DFT results

PBEsol predicts that a (0001) slab of V2WMo2 in R-3m (4.4 Å thick layer) has an E_vac − EF of 3.72 eV.
r2SCAN predicts that a (101) slab of U2SbN2 in I4/mmm (3.6 Å thick layer) (remark: doubtful) has an E_vac − EF of 2.84 eV.
PBEsol+SOC predicts that a (001) slab of Fe4Zn3 (slab thickness ca. 10 Å, Miller indices {100} in the underlying cubic lattice, Hg substitution at the outermost Zn positions) has an E_vac − EF of 4.49 eV.
LDA predicts that the (001) surface of Ru2GeSi in P21 (9.5 Å film) has an E_vac − EF of 4.79 eV.
r2SCAN predicts that a (11-20) slab of Sc4NiCu2Ga in R-3m (6.8 Å thick layer) has an E_vac − EF of 3.71 eV.
PBEsol gives a (100) slab of GdRuSi in P4/nmm (6.3 Å thick layer) an E_vac − EF of 3.73 eV.
PBEsol gives a (10-10) slab of MgCuAs in P63mc (17.7 Å thick layer) an E_vac − EF of 4.63 eV.
r2SCAN gives a (10-10) slab of MgCu3Ga2 in P63/mmc (10.8 Å thick layer) an E_vac − EF of 4.63 eV.
r2SCAN gives a (110) slab of MgTiZn2 in Fm-3m (11.1 Å thick layer) an E_vac − EF of 4.39 eV.
PBEsol predicts that a (010) slab of Ge3C in Imm2 (11.8 Å thick layer) has an E_vac − EF of 4.72 eV.
rev-vdW-DF2 gives a (001) slab of Cr2Al3 in P4132 (11.3 Å thick layer) (remark: doubtful) an E_vac − EF of 4.46 eV.
PBEsol predicts that the (001) surface of Ir5Rh4 in I4/mmm (3.8 Å film) has an E_vac − EF of 5.52 eV.
HSE06 gives the (100) surface of Ta3Mo in P4/nmm (9.7 Å film) an E_vac − EF of 3.78 eV.
HSE12s predicts that the (11-20) surface of SrCaAu2Zn2 in P-3m1 (11.3 Å film) has an E_vac − EF of 3.32 eV.
LDA gives the (110) surface of Mg2PtSn in P4/mmm (4.4 Å film) an E_vac − EF of 3.74 eV.
r2SCAN gives the (110) surface of L10 CoNi in P4/mmm (8.6 Å film) an E_vac − EF of 4.68 eV.
HSE06 gives a (110) slab of Ni3InAl2 in P4/mmm (6.2 Å thick layer) an E_vac − EF of 4.74 eV.
BLYP gives a (110) slab of Ti2TaIr (~9 Å thick, outermost Ir replaced by Rh) an E_vac − EF of 3.35 eV.
HSE06 predicts that the (11-20) surface of CaScB4 in P6/mmm (4.8 Å film) has an E_vac − EF of 3.28 eV.
MS-PBEl gives a (110) slab of Heusler ZrPd2In (9.2 Å thick layer) an E_vac − EF of 3.85 eV.
rev-vdW-DF2 predicts that a (110) slab of Pd2Au8Ag in C2/m (7.8 Å thick layer) has an E_vac − EF of 5.31 eV.
PBEsol gives a (110) slab of Au5Ag2 in C2/c (9.3 Å thick layer) an E_vac − EF of 5.08 eV.
r2SCAN gives the (110) surface of CoNi3Cu2 in P4mm (5.2 Å film) an E_vac − EF of 4.66 eV.
PBEsol gives a (100) slab of CaFeNiSi2 in I-4m2 (11.6 Å thick layer) an E_vac − EF of 4.06 eV.
r2SCAN predicts that a (100) slab of Ba5Sr4 in I4/mmm (7.2 Å thick layer) has an E_vac − EF of 2.43 eV.
PBEsol predicts that a (11-20) film of TaWC2 (about 7 Å thick, with Nb for the outermost Ta) has an E_vac − EF of 4.19 eV.
TASK predicts that the (001) surface of BaAgSn in P213 (14.5 Å film) has an E_vac − EF of 2.89 eV.
r²SCAN+rVV10 gives a (11-20) slab of ordered Hf0.5Zr0.25Ti0.25N in R-3m (7.9 Å thick layer) an E_vac − EF of 3.42 eV.
WC gives a (110) slab of CsCl-type RhGa (6.4 Å thick layer) an E_vac − EF of 4.70 eV.
r2SCAN predicts that a (10-10) slab of AuBi in P63/mmc (7.9 Å thick layer) has an E_vac − EF of 3.88 eV.
r2SCAN predicts that a (11-20) slab of La2Ni3Ge in P-6m2 (6.1 Å thick layer) has an E_vac − EF of 3.39 eV.
r2SCAN gives a (101) slab of In2AlTe4 in I-42m (5.7 Å thick layer) an E_vac − EF of 4.05 eV.